{"formula": "bare copper(111)", "case": "reaction [C6H6N]* + CoCp2 → C5H5* + [C6H6N]Co(C5H5) (CoCp2 = bis(cyclopentadienyl)cobalt) at a full inhibitor layer of aniline (bound by aniline → C6H6N* + ½ H2; 5.4 per nm²), less one molecule per cell,, 1.48 nm² supercell, gas pressure 10 Pa", "xc": "transition-state theory on optB88-vdW//r²SCAN+rVV10", "remark": "not checked against measurements; a lower path may exist; an inhibitor lifts off the surface, over an unknown barrier; from a constrained structure, not a true saddle; the final products' energy is unknown; with estimated vibrations", "log10 of net reaction events per site per second at 150 °C, disregarding competing reactions": -41.0, "log10 of net reaction events per site per second at 250 °C, disregarding competing reactions": -33.5, "log10 of net reaction events per site per second at 350 °C, disregarding competing reactions": -28.3}
{"formula": "alpha-quartz silicon dioxide", "sg": "P3_221, #154", "case": "F–N complex (F_i–N_O), charge +1, spin 1/2, about C1 symmetry, nucleus: Si with 3 O at 1.58 Å and 1 N at 1.84 Å, 1.84 Å from the atom with the most spin", "xc": "DD-PBE0 on HSE06 geometries", "remark": "the isotropic part lacks core polarization", "²⁹Si isotropic hyperfine coupling constant [MHz]": 27.7, "A_dip(²⁹Si) (A∥ = A_iso + 2A_dip) [MHz]": 0.43}
{"formula": "α-silicon nitride", "case": "Li substitutional on Si, Wyckoff position 6c, coordinated by 4 N at an average distance of 1.74 Å", "xc": "DD-RSH-CAM", "remark": "this charge state isn't settled", "d_min(Li–N), q = +3 [Å]": 1.92, "displacement of Li from the lattice site in charge state +3 [Å]": 2.14, "d_min(Li–N), q = 0 [Å]": 1.86, "displacement of Li from the lattice site in charge state 0 [Å]": 1.18, "d_min(Li–N), q = -1 [Å]": 1.81, "displacement of Li from the lattice site in charge state -1 [Å]": 0.82}
{"formula": "clean (110) surface of molybdenum", "case": "surface Mo atom (bonded to 10 Mo, and to C of the adsorbate; level with the adsorbate-free surface's top heavy atom; one of 8 alike) beside the adsorbed product of the step AlMe* → Al* + Me* (earlier: AlMe3 monomer dissociates at its bond to Me, then the fragment gives Me to the face), at a coverage of 0.89/nm²", "xc": "r²SCAN+rVV10", "remark": "the product may have lower forms", "shortest Mo–Mo bond [Å]": 2.63, "maximum bond distance r_max(Mo–Mo) [Å]": 3.20, "surface–adsorbate Mo–C bond length [Å]": 2.45}
{"formula": "amorphous InGaZnO4", "case": "Zn atom (bonded to 4 O; 2.54 Å from the defect) at interstitial H (charge +1; as a hydroxyl; nearest metals Ga at 2.5 Å, Zn at 2.5 Å, Zn at 2.5 Å, Zn at 2.6 Å and Ga at 3.0 Å)", "xc": "DFT-r2SCAN", "remark": "not checked against measurements; a learned potential made the glass; without the cell's charged background, about 0.2 eV higher per unit of positive charge; with the core hole its sign may differ", "ΔE_B(Zn 1s, initial state) with respect to the pristine-film Zn average [eV]": 0.30, "Zn 1s BE shift (initial state only, same atom, defective minus pristine) [eV]": 0.38}
{"formula": "hydroxylated monoclinic ZrO2(-111), with 4.5 bridging OH per nm², carrying the product of O-H* + MoO2Cl2 → O-MoO2Cl* + HCl", "case": "H2 adsorbed, surface cell area 1.33 nm²", "xc": "ωB97M-V//r²SCAN+rVV10", "remark": "not checked against measurements; the precursor's own reaction is doubtful", "adsorption energy of the intact molecule, negative when bound [eV]": -0.21}
{"formula": "gas-phase ion-pair formation e⁻ + SbH2(tBu) → SbH2⁻ + tBu⁺ + e⁻", "xc": "CCSD(T)//ωB97X-D3(BJ)", "remark": "not checked against measurements", "thermochemical threshold E_th(0 K) [eV]": 7.56}
{"formula": "Al,Ta-codoped polar orthorhombic HfO2 (Pca2₁) with 6.25% Al and 6.25% Ta on the cation sites", "case": "fully relaxed, one Hf28Al2Ta2O64 SQS, uniform switching through the tetragonal P4_2/nmc structure", "xc": "DFT-r2SCAN", "remark": "the same calculation in r2SCAN+rVV10 missed its lab check; the tetragonal structure is distorted; real films switch at far lower fields", "intrinsic coercive field from the maximum slope of the switching path, forward [MV/cm]": 10.0, "intrinsic switching field from the maximum slope of the energy path, backward [MV/cm]": 12.2}
{"formula": "non-crystalline In-Zn oxide of metal composition In:Zn = 1:5", "case": "O atom (bonded to 4 Zn; 3.72 Å from the defect) at interstitial H (charge -1; as a hydroxyl; nearest metals Zn at 2.4 Å, Zn at 2.5 Å, Zn at 2.5 Å, Zn at 2.5 Å and Zn at 2.6 Å)", "xc": "DFT-r2SCAN", "remark": "not checked against measurements; a learned potential made the glass; it may ionize in a larger cell; metals trap two of the electrons, and in HSE06 such forms are almost never as stable as charge +1; without the cell's charged background, about 0.2 eV higher per unit of positive charge; with the core hole its sign may differ", "ΔE_B(O 1s, initial state) with respect to the pristine-film O average [eV]": -0.53, "O 1s BE shift (initial state only, same atom, defective minus pristine) [eV]": -0.02}
{"formula": "Si(100)-(2×1), with one Cl on each dimer atom", "case": "etch step (*Si)SiCl3 + Cl(g) → *Si• + SiCl4(g) (Cl• breaking the last Si-Si back bond; once the site has reacted with 2 Cl2), 1.18 nm² cell", "xc": "rev-vdW-DF2//r²SCAN+rVV10", "remark": "not checked against measurements; includes the strain of a crowded layer; its electronic state is in doubt; without the halogen atom's spin-orbit coupling", "energy of reaction from the isolated reactants to the adsorbed products, without desorption [eV]": -4.58}
{"formula": "GaAs:Si (F-43m, N_Si = 3.4×10²⁰ cm⁻³, 1.56% of Ga sites)", "case": "neutral dopants on a regular lattice, r2SCAN cell of the dopant-free crystal, SOC off", "xc": "DFT-r2SCAN", "remark": "not checked against measurements", "doping-induced valence band edge shift (aligned at the host cores) [eV]": -0.028, "remaining spectral weight at the top of the valence band [%]": 99, "fraction of the valence band edge state on silicon [%]": 0.1, "host-core-aligned shift of the conduction band minimum (CBM) with doping [eV]": -0.062, "fraction of spectral weight preserved at the conduction band edge [%]": 94, "proportion of the CBM wavefunction residing on Si [%]": 2.2}
{"formula": "bare ruthenium(0001)", "case": "HfCl4 adsorbed on a full inhibitor layer of pyridine (bound by pyridine → pyridine*; 2.5 per nm²), surface cell area 1.57 nm²", "xc": "rev-vdW-DF2//r²SCAN+rVV10", "remark": "not checked against measurements; the inhibitors move aside, over an unknown barrier", "adsorption energy of the intact molecule, negative when bound [eV]": -0.96}